DFT results

Within r2SCAN+U, CuBeCoO$_{3}$ (R3m, no. 160) is found to have a ΔE$_{f}$ of -1.71 eV/atom.